DFT results

LiICl in P1 by HISS -> volume 32 A^3/atom